* Cu7Au3Al4 in C2/m: r2SCAN colour CIELAB (L*) 77, colour CIELAB (a*) 6, colour CIELAB (b*) -1, colour CIELAB (C*) 6
* TaZn2Ga in P4/mmm: r2SCAN colour CIELAB (L*) 74, colour CIELAB (a*) -3, colour CIELAB (b*) -4, colour CIELAB (C*) 5
* Gd2Co7 in R-3m: r2SCAN colour CIELAB (L*) 81, colour CIELAB (a*) 0.00, colour CIELAB (b*) -1, colour CIELAB (C*) 1
* Sc6Rh2Ag in Immm: r2SCAN colour CIELAB (L*) 78, colour CIELAB (a*) 0.00, colour CIELAB (b*) 6, colour CIELAB (C*) 6
* Ba2Pd6GeBi in C2/m: r2SCAN colour CIELAB (L*) 76, colour CIELAB (a*) -1, colour CIELAB (b*) 0.00, colour CIELAB (C*) 1
* Ca2NiSi in Amm2: r2SCAN colour CIELAB (L*) 71, colour CIELAB (a*) 4, colour CIELAB (b*) 9, colour CIELAB (C*) 9
* Mg2Ni2PtZn5 in P4/mbm: r2SCAN colour CIELAB (L*) 80, colour CIELAB (a*) 3, colour CIELAB (b*) 3, colour CIELAB (C*) 4
* Zr4CuAl2 in I4mm: r2SCAN colour CIELAB (L*) 78, colour CIELAB (a*) 0.00, colour CIELAB (b*) 3, colour CIELAB (C*) 3
* LaPd2Ag in Pmmn: r2SCAN colour CIELAB (L*) 72, colour CIELAB (a*) 0.00, colour CIELAB (b*) 1, colour CIELAB (C*) 1
* Hf2MoNi in P4/mmm: r2SCAN colour CIELAB (L*) 78, colour CIELAB (a*) -1, colour CIELAB (b*) 7, colour CIELAB (C*) 7
* Ba2SrAg2 in P4/mbm: r2SCAN colour CIELAB (L*) 78, colour CIELAB (a*) 8, colour CIELAB (b*) 6, colour CIELAB (C*) 10
* MoRh6Pt2 in C2/m: r2SCAN colour CIELAB (L*) 90, colour CIELAB (a*) 0.00, colour CIELAB (b*) 2, colour CIELAB (C*) 2
* Ba2Au3ZnGe4 in P-4m2: r2SCAN colour CIELAB (L*) 74, colour CIELAB (a*) 2, colour CIELAB (b*) -2, colour CIELAB (C*) 3
* Ag2Au4Zn9 in P-3m1: r2SCAN colour CIELAB (L*) 88, colour CIELAB (a*) 2, colour CIELAB (b*) 0.00, colour CIELAB (C*) 2
* Mg3Rh2IrIn3 in P-62m: r2SCAN colour CIELAB (L*) 76, colour CIELAB (a*) -4, colour CIELAB (b*) 7, colour CIELAB (C*) 8
* Y6In2CO in Fm-3m: r2SCAN colour CIELAB (L*) 77, colour CIELAB (a*) 5, colour CIELAB (b*) 1, colour CIELAB (C*) 5
* Y2Sc2BiSb in I4mm: r2SCAN+rVV10 colour CIELAB (L*) 64, colour CIELAB (a*) 3, colour CIELAB (b*) -9, colour CIELAB (C*) 9
* La2AgAl5 in Cmcm: r2SCAN colour CIELAB (L*) 82, colour CIELAB (a*) 3, colour CIELAB (b*) 0.00, colour CIELAB (C*) 3
* LaSc2Pt4Al in R-3m: r2SCAN colour CIELAB (L*) 84, colour CIELAB (a*) -5, colour CIELAB (b*) 20, colour CIELAB (C*) 20
* In6SnBi in P4/mmm: r2SCAN colour CIELAB (L*) 94, colour CIELAB (a*) 0.00, colour CIELAB (b*) 0.00, colour CIELAB (C*) 0.00
* IrB (iridium monoboride) in P4/nmm: r2SCAN colour CIELAB (L*) 81, colour CIELAB (a*) 1, colour CIELAB (b*) 2, colour CIELAB (C*) 2
* GaBi (gallium bismide) in Fm-3m: r2SCAN+rVV10 colour CIELAB (L*) 96, colour CIELAB (a*) 0.00, colour CIELAB (b*) 0.00, colour CIELAB (C*) 1
* Y8C3Se4S in R-3m: r2SCAN colour CIELAB (L*) 61, colour CIELAB (a*) -3, colour CIELAB (b*) 6, colour CIELAB (C*) 7
* Mg2Ir4In2B in I4/mmm: r2SCAN colour CIELAB (L*) 76, colour CIELAB (a*) -2, colour CIELAB (b*) 10, colour CIELAB (C*) 10
* Sc4MgZnAl2 in R-3m: r2SCAN colour CIELAB (L*) 80, colour CIELAB (a*) 0.00, colour CIELAB (b*) 2, colour CIELAB (C*) 2
* BaAgAu in P-6m2: r2SCAN colour CIELAB (L*) 80, colour CIELAB (a*) -3, colour CIELAB (b*) 4, colour CIELAB (C*) 5
* La2ZrNi9 in R-3m: r2SCAN colour CIELAB (L*) 81, colour CIELAB (a*) 2, colour CIELAB (b*) 3, colour CIELAB (C*) 4
* SrPdAgAs2 in P4/nmm: r2SCAN colour CIELAB (L*) 67, colour CIELAB (a*) 15, colour CIELAB (b*) 13, colour CIELAB (C*) 20
* SrAu2GaAl in P4/nmm: r2SCAN colour CIELAB (L*) 84, colour CIELAB (a*) -3, colour CIELAB (b*) -1, colour CIELAB (C*) 3
* Cu3Te2 in P-421m: r2SCAN colour CIELAB (L*) 57, colour CIELAB (a*) -2, colour CIELAB (b*) -10, colour CIELAB (C*) 10
* La4Pt2In5 in P2/m: r2SCAN colour CIELAB (L*) 77, colour CIELAB (a*) 3, colour CIELAB (b*) 5, colour CIELAB (C*) 6
* Co3SnB in Pm-3m: r2SCAN colour CIELAB (L*) 77, colour CIELAB (a*) -5, colour CIELAB (b*) 10, colour CIELAB (C*) 12